Within DFT (PBEsol), ordered In<sub>0.5</sub>Ga<sub>0.5</sub>Te<sub>0.5</sub>S<sub>2.5</sub> in P1, No. 1 (remark: without LO-TO splitting) is found to have an ω<sub>max</sub>(Γ) of 374 1/cm.